Calculated properties

bare Pt(111), one impact of a neutral 6.8 eV Xe atom, incident at 30° from the normal, on a line that passes 1.76 Å from Pt at the top and 1.02 Å from Pt at the top, slab at 0 K, depths below the host's highest atom, negative above it by r2SCAN molecular dynamics (remark: one trajectory, not a mean) => distance from the projectile to its nearest atom (at 113.7 fs) 2.38 Å, distance from the projectile to its nearest atom (at 149.7 fs) 2.46 Å, distance from the projectile to its nearest atom (at 215.7 fs) 3.40 Å, distance from the projectile to its nearest atom (at 245.7 fs) 3.57 Å, distance from the projectile to its nearest atom (at 275.7 fs) 3.82 Å, distance from the projectile to its nearest atom (at 335.7 fs) 4.51 Å
monoclinic (P21/c) ZrO2 with Ce on 3.12% of the cation sites, stress-free, one quasi-random Zr31CeO64 cell by r2SCAN+rVV10 (remark: not checked against measurements) => mean optical permittivity 4.95
α-cristobalite SiO₂(101) with an F coverage of 4.9 nm⁻², ligand transfer F* + AlCl2(CH3) → Cl* + AlFCl(CH3), which hands Cl to a top Si atom (originally bonded to 3 O and 1 F), 1.63 nm² cell by transition-state theory on ωB97M-V//r2SCAN+rVV10 with a CCSD(T) cluster correction (remark: r2SCAN+rVV10 missed its lab check on barriers; a higher saddle may lie on the way; the products lie above the transition state) => log10 of the rate of crossing the barrier in s⁻¹ (from the gas at 1 Torr, per free site, 150 °C) -5.0, log10 of the rate of crossing the barrier in s⁻¹ (from the gas at 1 Torr, per free site, 250 °C) -4.0, log10 of the rate of crossing the barrier in s⁻¹ (from the gas at 1 Torr, per free site, 350 °C) -3.4, log10 of the rate constant of crossing the barrier in s⁻¹ (from the adsorbed state, 150 °C) 0.3, log10 of the rate constant of crossing the barrier in s⁻¹ (from the adsorbed state, 250 °C) 2.5, log10 of the rate constant of crossing the barrier in s⁻¹ (from the adsorbed state, 350 °C) 4.0
reaction Rh(cyclo[CH2CH2CHCHCH2CHCHCH])(acac)* → Rh(acac)* + cyclo[CH2CH2CHCHCH2CHCHCH]* on Rh(111), acac: acetylacetonate by harmonic transition-state theory on r2SCAN+rVV10//rev-vdW-DF2 (remark: the same calculation in rev-vdW-DF2 missed its lab check on barriers; the path may rise further; only an estimate, as no saddle converged; the slab's lower magnetic state isn't used) => log10 of the forward rate constant in s⁻¹ (200 °C) -4.8, log10 of the forward rate constant in s⁻¹ (300 °C) -1.4, log10 of the forward rate constant in s⁻¹ (400 °C) 1.1, log10 of the backward rate constant in s⁻¹ (300 °C, per site at unit coverages) 1.6
rutile cell of 8 TiO₂ formula units in which germanium replaces 1 of the titanium atoms, (101) film clamped to the lattice of RuO2, space group P-1, the ideal rutile cell's axes, single domain at 0 K and fixed strain by r2SCAN+rVV10 with PBEsol's Born charges and ε∞ (remark: this method missed its lab check; undoped rutile TiO2 comes out much too soft) => permittivity between fields of ±1 MV/cm (normal to the film) 170, polarization induced by 1 MV/cm (normal to the film) 14.97 μC/cm², energy density stored at 1 MV/cm (normal to the film) 8.15 J/cm³
amorphous gallium zinc oxide with an atomic Ga:Zn ratio of 1:2, Zn atom (neighbours O at 1.87, 1.91 and 1.92 Å; nearest metal Ga at 2.84 Å; 2.53 Å from the defect) at an O vacancy holding one H (charge 0; as H on metal; the missing O was bonded to 2 Ga and 1 Zn; nearest metals Zn at 1.9 Å, Ga at 2.0 Å, Ga at 2.0 Å, Zn at 2.5 Å and Ga at 3.3 Å) by r2SCAN meta-GGA (remark: not checked against measurements; a learned potential made the glass; it may ionize in a larger cell; the isotropic part lacks core polarization; this form is never the stable one in HSE06) => isotropic ⁶⁷Zn hyperfine coupling 50.3 MHz, principal ⁶⁷Zn hyperfine value (smallest in size) 43.1 MHz, principal ⁶⁷Zn hyperfine value (middle in size) 44.2 MHz, principal ⁶⁷Zn hyperfine value (largest in size) 63.8 MHz
β-Si₃N₄ in P6₃/m, Al–C defect pair (Al_Si–C_Si), charge 0, spin 1/2, about C1 symmetry, nucleus: Si with 4 N at 1.71 to 1.75 Å, 3.32 Å from the atom with the most spin by DD-PBE0 on HSE06 geometries (remark: the isotropic part lacks core polarization) => isotropic ²⁹Si hyperfine coupling a 5.90 MHz, axial ²⁹Si hyperfine coupling b (A∥ = a + 2b) -0.64 MHz
gas-phase dissociation SiEt(NMe2) → Si(NMe2) + C2H5 by B2GP-PLYP-D3(BJ)//ωB97X-D3(BJ) (remark: not checked against measurements) => bond dissociation energy at 0 K 2.79 eV
wurtzite GaN, Fe–vacancy defect pair (Fe_Ga–V_Ga), charge -2, spin 3, about C1 symmetry, nucleus: Fe with 4 N at 1.84 to 2.00 Å, part of the defect and with the most spin by DD-PBE0 on HSE06 geometries => net spin on the atom (in its Voronoi cell) 4.006 electrons
bare (111) face of copper, reaction Ru(EtCp)2 → Ru(EtCp)* + EtCp* (Ru(EtCp)2 = bis(ethylcyclopentadienyl)ruthenium) at a full inhibitor layer of butanethiol (bound by BuSH → C4H9S* + ½ H2; 6.1 per nm²), 1.48 nm² cell by rev-vdW-DF2//r2SCAN+rVV10 (remark: not checked against measurements; a surface atom is drawn up, over an unknown barrier; from a constrained structure, not a true saddle; its electronic state is in doubt) => transition-state energy (relative to the separated reactants) 4.21 eV, activation barrier (from the adsorbed state) 4.64 eV, shift of the transition-state energy by the inhibitor (inhibited less uninhibited surface, each at its best site) 4.11 eV
isolated neutral Na–Ba atom pair, lowest electronic state found, head-on collision, by centre-of-mass energy by scalar-relativistic MP2 (remark: not checked against measurements) => distance of closest approach (at 1 eV) 2.814 Å, distance of closest approach (at 10 eV) 1.766 Å, distance of closest approach (at 30 eV) 1.397 Å, distance of closest approach (at 100 eV) 1.026 Å, distance of closest approach (at 300 eV) 0.771 Å, distance of closest approach (at 1000 eV) 0.527 Å
the aqueous cleavage of the Si-O bond of Si(CH3)(OH)2-OSiH3 (a cluster model of a low-k organosilicate) by HF with acetic acid, 3 further explicit waters, etchant at 1 mol/L, its parts already together, associative path by LC-ωPBE-D3(BJ)/SMD//B3LYP-D4 (remark: this method missed its lab check; in ωB97M-V/SMD it lies below a neighboring minimum, so is no barrier from that side) => Gibbs energy of the second transition state relative to the separated reactants (H transfer, 25 °C) 49.6 kJ/mol
zinc-blende InP in F-43m, interstitial O, neutral, 1e20 defects/cm³ by PBEsol (partly with r2SCAN force constants) + T-matrix and Boltzmann transport (remark: the same calculation in r2SCAN missed its lab check; rough, as an atom is too loosely held to be harmonic) => lattice thermal conductivity at 200 K 27.8 W/(m K), lattice thermal conductivity at 400 K 16.0 W/(m K), lattice thermal conductivity at 600 K 11.0 W/(m K)
the gas-phase reaction SiBrI3 → SiBrI + I2 by optB88-vdW//PBE0-D3(BJ) (remark: not checked against measurements) => reaction enthalpy at 298 K 241.7 kJ/mol
HfCl₄ + Zn(C₂H₅)₂ → Hf(C₂H₅)Cl₃ + Zn(C₂H₅)Cl (gas-phase ligand exchange) by ωB97M-V//ωB97X-D3(BJ) (remark: not checked against measurements; the saddle lies below the separated products; part of the path wasn't followed, so the barrier may be higher) => transition-state enthalpy at 298 K (relative to the separated reactants, singlet path) -24.9 kJ/mol
CCHC(C)O(a) → CCHCO(a) + C(a) on the ruthenium (101̄5) surface by harmonic transition-state theory on r2SCAN+rVV10//rev-vdW-DF2 (remark: the same calculation in rev-vdW-DF2 missed its lab check on barriers) => log10 of the forward rate constant in s⁻¹ (200 °C) -0.6, log10 of the forward rate constant in s⁻¹ (300 °C) 1.8, log10 of the forward rate constant in s⁻¹ (400 °C) 3.5, log10 of the backward rate constant in s⁻¹ (300 °C, per site at unit coverages) 2.1